Computed values

Crystal & Space group & Theory & Result \\
\hline
rhombohedral SrLaAsTe & #160 & r²SCAN+rVV10 and r²SCAN & maximum longitudinal piezoelectric coefficient e$_{33}$* 0.19 C/m²; largest longitudinal piezoelectric modulus d 1.9 pC/N; maximum shear piezoelectric coefficient d 3.8 pC/N; hydrostatic piezoelectric strain coefficient (magnitude) 0.2 pC/N; largest longitudinal piezoelectric voltage constant 15.5 mV m/N; max. coupling kt² 0.2 % \\
monoclinic KH$_{2}$PO$_{3}$S & #8 & r2SCAN & maximum longitudinal piezoelectric coefficient e$_{33}$* 0.53 C/m²; largest longitudinal piezoelectric modulus d 11.2 pC/N; maximum shear piezoelectric coefficient d 21.0 pC/N; hydrostatic piezoelectric strain coefficient (magnitude) 9.8 pC/N; largest longitudinal piezoelectric voltage constant 182 mV m/N; max. coupling kt² 7.6 % \\
monoclinic LuYO$_{3}$ & #5 & r2SCAN & maximum longitudinal piezoelectric coefficient e$_{33}$* 0.06 C/m²; largest longitudinal piezoelectric modulus d 0.3 pC/N; maximum shear piezoelectric coefficient d 0.6 pC/N; hydrostatic piezoelectric strain coefficient (magnitude) 0.2 pC/N; largest longitudinal piezoelectric voltage constant 2.4 mV m/N; max. coupling kt² 0.0 % \\
monoclinic In$_{4}$SiS$_{4}$ & #9 & r²SCAN+rVV10 and r²SCAN & maximum longitudinal piezoelectric coefficient e$_{33}$* 0.64 C/m²; largest longitudinal piezoelectric modulus d 25.1 pC/N; hydrostatic piezoelectric strain coefficient (magnitude) 5.9 pC/N; largest longitudinal piezoelectric voltage constant 74.8 mV m/N; max. coupling kt² 2.5 %; largest effective transverse piezoelectric coefficient of a clamped film 0.61 C/m² \\
cubic KMgBO$_{3}$ & #198 & r2SCAN & maximum longitudinal piezoelectric coefficient e$_{33}$* 0.10 C/m²; largest longitudinal piezoelectric modulus d 1.7 pC/N; maximum shear piezoelectric coefficient d 3.0 pC/N; hydrostatic piezoelectric strain coefficient (magnitude) 0.0 pC/N; largest longitudinal piezoelectric voltage constant 32.9 mV m/N; max. coupling kt² 0.2 % \\
monoclinic Sr$_{6}$Sc$_{2}$Al$_{4}$O$_{15}$ & #5 & r2SCAN & maximum longitudinal piezoelectric coefficient e$_{33}$* 0.54 C/m²; largest longitudinal piezoelectric modulus d 3.3 pC/N; maximum shear piezoelectric coefficient d 5.8 pC/N; hydrostatic piezoelectric strain coefficient (magnitude) 2.7 pC/N; largest longitudinal piezoelectric voltage constant 23.3 mV m/N; max. coupling kt² 1.0 % \\
tetragonal Cu$_{2}$HgI$_{4}$ & #111 & r²SCAN+rVV10 and r²SCAN & maximum longitudinal piezoelectric coefficient e$_{33}$* 0.34 C/m²; largest longitudinal piezoelectric modulus d 13.1 pC/N; maximum shear piezoelectric coefficient d 25.3 pC/N; hydrostatic piezoelectric strain coefficient (magnitude) 0.0 pC/N; largest longitudinal piezoelectric voltage constant 143 mV m/N; max. coupling kt² 2.9 % \\
Mn3B7O13F & R3c & r²SCAN+U and HSE06 & maximum longitudinal piezoelectric coefficient e$_{33}$* 0.50 C/m²; largest longitudinal piezoelectric modulus d 2.8 pC/N; maximum shear piezoelectric coefficient d 3.5 pC/N; hydrostatic piezoelectric strain coefficient (magnitude) 2.0 pC/N; largest longitudinal piezoelectric voltage constant 51.2 mV m/N; max. coupling kt² 2.3 % \\